DFT results

Compound  Symmetry  Case  Method  Computed band gap [eV]  observed
TlAuS2  Cmcm, no. 63  -  WC  0.45  -
VNO2F6  Cmmm, no. 65  -  rev-vdW-DF2  3.05  -
RbHg2ScTe4  I222, no. 23  -  r2SCAN  1.51  -
KH2OCl  Pmma, no. 51  -  TM  4.99  -
Ca4ZnO5  I4, no. 79  under biaxial strain of +1.5% in the (001) plane  TASK  4.79  -
ScGe2BiTe5  P3m1  -  HSE06  0.94  -
La2BiTe  Fddd, no. 70  -  HSEsol  0.00  -
cadmium diphosphide  Pna21, no. 33  external pressure of 2 GPa  HSE06  2.14  CdP2 (phase not stated) at ambient pressure: band gap = 1.93 eV (approximate)
ZnY2SiN4  I-42m, no. 121  using the ZnY2GeN4 cell parameters  GW (G0W0 from r2SCAN)  1.67  -
Ca2NbN3  C2/c, no. 15  using the Sr2NbN3 cell parameters  HSE06  3.18  -
Ru5Rh3  Im-3m, no. 229  -  HISS  0.00  -
Ti3AlN2  P63/mmc, no. 194  -  r2SCAN+rVV10  0.00  -